compound; method; remark; result
the gas-phase reaction Hf(NH2)3(NMe2) → Hf(NH2)3 + NMe2; PBE0-D3(BJ); "not checked against measurements; a structure keeps a stray imaginary mode"; "bond dissociation enthalpy (BDE) at 298 K 368.1 kJ mol⁻¹; ΔS(298 K, 1 bar) for the reaction 178 J/(mol K)"
the gas-phase reaction Sn(NH2)3(NMe2) → Sn(NH2)3 + NMe2; PBE0-D3(BJ); not checked against measurements; "bond dissociation enthalpy (BDE) at 298 K 227.1 kJ mol⁻¹; ΔS(298 K, 1 bar) for the reaction 186 J/(mol K)"
gas-phase reaction SbCl2(NEt2) → SbCl2 + NEt2; r2SCAN-D4//PBE0-D3(BJ); not checked against measurements; bond dissociation enthalpy (BDE) at 298 K 209.6 kJ mol⁻¹
gas-phase reaction Ag(iPrCp) → Ag + iPrCp; ωB97M(2)//PBE0-D3(BJ); not checked against measurements; bond dissociation enthalpy (BDE) at 298 K 144.2 kJ mol⁻¹